{"compound": "ordered SnTe0.8S0.2", "space_group": "I4/mmm", "method": "r2SCAN+rVV10", "400–700 nm absorption cross section per volume of a sphere in water in the small-particle limit [μm²/μm³]": 9.1, "700–1350 nm absorption cross section per volume of a sphere in water in the small-particle limit [μm²/μm³]": 1.8}
{"compound": "Ca2Pb", "space_group": "Pnma", "method": "r²SCAN", "incompressibility [GPa]": 31}
{"compound": "NaTl2InCl6", "space_group": "I4/m", "method": "r2SCAN+rVV10", "shortest In–Cl distance [Å]": 2.50, "shortest Na–Cl distance [Å]": 2.67, "shortest Tl–Cl distance [Å]": 3.26}
{"compound": "Au2ZrSn", "space_group": "P4/mmm", "method": "r²SCAN", "average Bader volume per Au atom [Å³]": 22.0, "average Bader volume per Zr atom [Å³]": 14.4, "average Bader volume per Sn atom [Å³]": 20.4}
{"compound": "Fr2VCl5F", "space_group": "I4mm", "method": "r2SCAN+U+rVV10", "electron effective mass [m_0]": 20.00}
{"compound": "Ca2Ag3Ge", "space_group": "Fmmm", "method": "r²SCAN", "g(E_F) [per eV per atom]": 0.36}
{"compound": "LaRh2GaGe", "space_group": "I4mm", "method": "r²SCAN", "resistivity × MFP, worst axis [×10⁻¹⁶ Ω m²]": 23.4}
{"compound": "Mg3Cu7Zn2", "space_group": "R-3m", "method": "r²SCAN", "incompressibility [GPa]": 105}
{"compound": "Ac3SbN2", "space_group": "Cmcm", "method": "r2SCAN+rVV10 shifted to the HSE06 gap", "computed excess of the optical onset over the energy gap [eV]": 0.16, "direct absorption edge (α = 10 μm⁻¹) [eV]": 2.09, "linear absorption coefficient (direct transitions, 589 nm) [per μm]": 11, "theoretical maximum power conversion efficiency of a 0.5 μm thick solar cell from direct absorption [%]": 26.2}
{"compound": "MnGaNbO6", "space_group": "P42nm", "method": "HSE", "computed VBM–CBM gap [eV]": 2.41}
{"compound": "CsBiCuTe3", "space_group": "P2_1/m", "method": "r2SCAN+rVV10", "g(E_F) [per eV per atom]": 0.48}
{"compound": "C13H10BrN3O3", "space_group": "P-1", "method": "r2SCAN+rVV10", "electron effective mass m_e* (27° off the b-axis) [m_0]": 4.8, "effective electron mass at 36° to the [1−11] direction [m_0]": 6.1, "effective electron mass at 19° to the [11−1] direction [m_0]": 9.3}
{"compound": "NdIrIn2", "space_group": "Cmcm", "method": "r²SCAN", "interband imaginary permittivity ε″ at 0.5 eV": 44, "interband imaginary permittivity ε″ at 0.75 eV": 29, "interband imaginary permittivity ε″ at 1 eV": 25, "interband imaginary permittivity ε″ at 1.25 eV": 19, "interband imaginary permittivity ε″ at 1.5 eV": 19, "interband imaginary permittivity ε″ at 2 eV": 20}
{"compound": "La4Rh3Si", "space_group": "Pmm2", "method": "r²SCAN", "plasma frequency [eV]": 2.69, "√⟨v_F²⟩ [×10⁵ m/s]": 3.45, "ρλ [×10⁻¹⁶ Ω m²]": 25.3, "lowest plasma frequency ω_p [eV]": 2.01, "maximum plasma energy ħω_p [eV]": 3.00, "ρ × λ (best axis) [×10⁻¹⁶ Ω m²]": 21.0}
{"compound": "V6NiSi", "space_group": "Pm-3", "method": "r²SCAN", "magnetization [T]": 0.32, "spin polarization of the density of states at the Fermi level [%]": 38}
{"compound": "KCo(CO3)(PO4)", "space_group": "P-1", "method": "r2SCAN+U", "shortest C–O distance [Å]": 1.22, "shortest P–O distance [Å]": 1.52, "shortest Co–O distance [Å]": 1.85, "shortest K–O distance [Å]": 2.79}